Simulation summary

Calculations on the neutral nitrogen vacancy (site 1 of 4) in Mg2SnSiN4 (space group P21) (32-atom cell) with HSE06 yield a mean outward relaxation of the nearest neighbours around the defect of -0.030 Å and a largest displacement magnitude among host-lattice atoms of 0.172 Å. With PBEsol, we obtain for Nb2Ni9Cu (space group P4/mmm) a density of states N(E) averaged over approximately EF ± 0.4 eV of 0.689 states/eV per atom.